{"formula": "bare Si(100), with buckled dimers (p(2×2))", "case": "O atom (bonded to C; one of 2 alike) of intact adsorbed CoCp(CO)2, coverage 0.85 per nm²", "xc": "r2SCAN on r2SCAN+rVV10 geometries", "remark": "partly dissociated, with a bond stretched by over 18%", "Bader charge of O (ground state) [e]": -1.16}
{"formula": "hydroxylated m-HfO2(-111) with terminal and bridging OH coverages of 2.3 and 2.3 nm⁻²", "case": "O atom (bonded to C, and to Hf of the surface) of intact adsorbed HCOOH, coverage 0.76 per nm²", "xc": "r2SCAN on r2SCAN+rVV10 geometries", "remark": "at best metastable, as a reacted form is lower", "Bader charge of O (ground state) [e]": -1.26, "Bader charge of O (with the core hole, counting its charge) [e]": -0.72, "adsorbate's gain of Bader electrons with the core hole (which overstates the charge transfer)": 0.21}